First-principles data

Task: estimate the r2SCAN+rVV10 result for K₄ZrS₄ [P1̄, #2].
Answer: electrons per atom (filled shells, K 3p) 6.0, band centre from the valence band top (filled shells, K 3p) -12.70 eV, electrons per atom (filled shells, Zr 4d) 2.7, electrons per atom (filled shells, S 3p) 5.0 and band centre from the valence band top (filled shells, S 3p) -0.91 eV

Q: What does r2SCAN give for Rh2SnSb [P21/m]?
A: The electrons per atom (filled shells, Rh 4d) is 8.5, the band centre from the Fermi level (filled shells, Rh 4d) is -2.65 eV, the electrons per atom (filled shells, Sn 5s) is 1.4, the band centre from the Fermi level (filled shells, Sn 5s) is -7.73 eV, the electrons per atom (filled shells, Sn 5p) is 2.5 and the band centre from the Fermi level (filled shells, Sn 5p) is -3.36 eV.

Task: estimate the r2SCAN+rVV10 result for SrPdBr₄ [I4̄m2, #119].
Answer: electrons per atom (filled shells, Pd 4d) 8.9, band centre from the valence band top (filled shells, Pd 4d) -1.74 eV, electrons per atom (filled shells, Br 4p) 5.5 and band centre from the valence band top (filled shells, Br 4p) -2.23 eV

Task: estimate the r2SCAN result for ZrCu₂Zn₁₀ [Fmmm, #69].
Answer: electrons per atom (filled shells, Zr 4d) 3.8, band centre from the Fermi level (filled shells, Zr 4d) -1.81 eV, electrons per atom (filled shells, Cu 3d) 9.8, band centre from the Fermi level (filled shells, Cu 3d) -3.39 eV, electrons per atom (filled shells, Zn 3d) 10 and band centre from the Fermi level (filled shells, Zn 3d) -7.69 eV

Task: estimate the r2SCAN result for Zr₄AlC₂Se [P6̄m2, #187].
Answer: electrons per atom (filled shells, Zr 4d) 2.9, band centre from the Fermi level (filled shells, Zr 4d) -2.79 eV, electrons per atom (filled shells, Al 3p) 2.2, band centre from the Fermi level (filled shells, Al 3p) -1.81 eV, electrons per atom (filled shells, C 2p) 3.3 and band centre from the Fermi level (filled shells, C 2p) -3.25 eV

Q: What does r2SCAN+rVV10 give for Mg₂In₂Bi [P4/mbm, #127]?
A: The electrons per atom (filled shells, Bi 6p) is 3.4 and the band centre from the Fermi level (filled shells, Bi 6p) is -2.71 eV.

Task: estimate the r2SCAN result for PtRh₅S₈ [F4̄3m, #216].
Answer: electrons per atom (filled shells, Pt 5d) 8.7, band centre from the Fermi level (filled shells, Pt 5d) -3.50 eV, electrons per atom (filled shells, Rh 4d) 7.9, band centre from the Fermi level (filled shells, Rh 4d) -3.03 eV, electrons per atom (filled shells, S 3p) 4.3 and band centre from the Fermi level (filled shells, S 3p) -4.65 eV

Task: estimate the r2SCAN result for Sc₃Pt₄Ga₄ [Immm, #71].
Answer: electrons per atom (filled shells, Sc 3d) 1.7, band centre from the Fermi level (filled shells, Sc 3d) -2.53 eV, electrons per atom (filled shells, Pt 5d) 9.0, band centre from the Fermi level (filled shells, Pt 5d) -3.87 eV, electrons per atom (filled shells, Ga 4s) 1.2 and band centre from the Fermi level (filled shells, Ga 4s) -6.92 eV

Q: What does r2SCAN give for La₂Rh₆P [Fm3̄m, #225]?
A: The electrons per atom (filled shells, P 3p) is 3.3 and the band centre from the Fermi level (filled shells, P 3p) is -5.44 eV.

Task: estimate the r2SCAN result for YCuZnIn [F4̄3m, #216].
Answer: electrons per atom (filled shells, In 5s) 1.2, band centre from the Fermi level (filled shells, In 5s) -6.68 eV, electrons per atom (filled shells, In 5p) 2.9 and band centre from the Fermi level (filled shells, In 5p) -3.14 eV

Task: estimate the r2SCAN result for SrNiBN [P4/nmm].
Answer: electrons per atom (filled shells, Ni 3d) 8.9, band centre from the Fermi level (filled shells, Ni 3d) -2.26 eV, electrons per atom (filled shells, B 2p) 2.2, band centre from the Fermi level (filled shells, B 2p) -4.83 eV, electrons per atom (filled shells, N 2p) 4.4 and band centre from the Fermi level (filled shells, N 2p) -4.01 eV

Task: estimate the r2SCAN result for Au2HfIn [Fm-3m].
Answer: electrons per atom (filled shells, Au 5d) 9.5, band centre from the Fermi level (filled shells, Au 5d) -5.67 eV, electrons per atom (filled shells, Hf 5d) 3.1, band centre from the Fermi level (filled shells, Hf 5d) -3.30 eV, electrons per atom (filled shells, In 5s) 1.2 and band centre from the Fermi level (filled shells, In 5s) -7.01 eV

Task: estimate the r2SCAN+rVV10 result for C11H10BrF3N2O3S [P-1].
Answer: electrons per atom (filled shells, F 2p) 5.1 and band centre from the valence band top (filled shells, F 2p) -5.63 eV

Q: What does r2SCAN+U give for Ba₃NiOs₂O₉ [P3̄m1, #164]?
A: The electrons per atom (filled shells, Ba 5p) is 5.9, the band centre from the valence band top (filled shells, Ba 5p) is -11.59 eV, the electrons per atom (filled shells, Ni 3d) is 8.1, the band centre from the valence band top (filled shells, Ni 3d) is -4.39 eV, the electrons per atom (filled shells, Os 5d) is 5.4 and the band centre from the valence band top (filled shells, Os 5d) is -4.52 eV.

Q: What does r2SCAN give for KAlGe₃O₈ [Cm, #8]?
A: The electrons per atom (filled shells, K 3p) is 6.0, the band centre from the valence band top (filled shells, K 3p) is -11.60 eV, the electrons per atom (filled shells, Al 3p) is 0.7, the band centre from the valence band top (filled shells, Al 3p) is -3.50 eV, the electrons per atom (filled shells, Ge 4s) is 0.6 and the band centre from the valence band top (filled shells, Ge 4s) is -7.80 eV.

Q: What does r2SCAN+U+rVV10 give for MnF4 [Pnma]?
A: The electrons per atom (filled shells, Mn 3d) is 4.6, the band centre from the valence band top (filled shells, Mn 3d) is -3.67 eV, the electrons per atom (filled shells, F 2p) is 5.5 and the band centre from the valence band top (filled shells, F 2p) is -2.51 eV.

Task: estimate the r2SCAN+U result for NiUO4 [Imma].
Answer: electrons per atom (filled shells, Ni 3d) 8.1, band centre from the valence band top (filled shells, Ni 3d) -2.84 eV, electrons per atom (filled shells, U 6d) 1.6, band centre from the valence band top (filled shells, U 6d) -3.78 eV, electrons per atom (filled shells, U 5f) 2.4 and band centre from the valence band top (filled shells, U 5f) -2.10 eV

Q: What does r2SCAN+rVV10 give for C₁₄H₂₄Cu₂O₁₈ [P1̄, #2]?
A: The electrons per atom (filled shells, O 2p) is 4.9 and the band centre from the valence band top (filled shells, O 2p) is -4.18 eV.

Task: estimate the r2SCAN+rVV10 result for Ba₂CdS₂I₂ [I4/mmm, #139].
Answer: electrons per atom (filled shells, I 5p) 5.7 and band centre from the valence band top (filled shells, I 5p) -3.30 eV

Q: What does r2SCAN give for Ti6In2S [P-62m]?
A: The electrons per atom (filled shells, Ti 3d) is 3.0, the band centre from the Fermi level (filled shells, Ti 3d) is -1.28 eV, the electrons per atom (filled shells, In 5s) is 1.2, the band centre from the Fermi level (filled shells, In 5s) is -6.03 eV, the electrons per atom (filled shells, In 5p) is 2.6 and the band centre from the Fermi level (filled shells, In 5p) is -2.32 eV.

Task: estimate the r2SCAN result for PbHg₃F₈ [Pm3̄m, #221].
Answer: electrons per atom (filled shells, F 2p) 5.7 and band centre from the valence band top (filled shells, F 2p) -3.15 eV

Task: estimate the r2SCAN+rVV10 result for BaSr2SnN [P4/mmm].
Answer: electrons per atom (filled shells, Ba 5p) 5.9, band centre from the Fermi level (filled shells, Ba 5p) -12.86 eV, electrons per atom (filled shells, Sn 5s) 1.7, band centre from the Fermi level (filled shells, Sn 5s) -6.03 eV, electrons per atom (filled shells, Sn 5p) 4.0 and band centre from the Fermi level (filled shells, Sn 5p) -0.53 eV

Task: estimate the r2SCAN result for AcGaHfO₅ [C2/c, #15].
Answer: electrons per atom (filled shells, Ga 4s) 0.5, band centre from the valence band top (filled shells, Ga 4s) -5.09 eV, electrons per atom (filled shells, Ga 4p) 0.7, band centre from the valence band top (filled shells, Ga 4p) -2.91 eV, electrons per atom (filled shells, Ac 6d) 1.0 and band centre from the valence band top (filled shells, Ac 6d) -2.21 eV

Task: estimate the r2SCAN result for Ba₃Y₂TcO₉ [P3̄m1, #164].
Answer: electrons per atom (filled shells, Ba 5p) 5.9, band centre from the Fermi level (filled shells, Ba 5p) -12.30 eV, electrons per atom (filled shells, Y 4d) 1.3, band centre from the Fermi level (filled shells, Y 4d) -3.15 eV, electrons per atom (filled shells, Tc 4d) 4.3 and band centre from the Fermi level (filled shells, Tc 4d) -5.59 eV